Compound	Symmetry	System	experimental value	Functional	Computed VBM–CBM gap [eV]
Al3InAs4	Pm	keeping the GaAl3As4 lattice	-	PBE	1.25
SnGe11	P3m1	-	-	HSE03	0.00
Nb2ZrSnS8	P3m1	ε_biax = -1.6% in the (0001) plane	-	PBE+D3(BJ)	0.00
silica	P6322	under 8 GPa pressure	SiO2 (phase not stated) at ambient pressure: band gap = 8.95 eV	PBEsol+D3(BJ)	5.82
cubic CaZrO3	Pm-3m	at 1.5 GPa	-	GW (G0W0@PBE)	5.12
rock-salt sodium iodide	-	-	band gap = 5.9 eV (300 K, Tl-activated scintillator)	HSE06@PBE	4.58
barium titanate	Amm2	-	BaTiO3 (P4mm): band gap = 3.23 eV	r2SCAN	2.53
FeMoPBi	Pm	on the lattice of FeMoPSb	-	revPBE	0.00
TiGe	F-43m	-	-	AM05	0.19
Ga4TeSe3	P3m1	+1% [0001] uniaxial strain	-	PBE+D3(BJ)	0.51
SnZrS4	-	2D sheet	-	PBE	0.29
ScAlN2	P4/mmm	+1.5% biaxial strain in the (100) plane	-	GW (G0W0@PBE)	1.70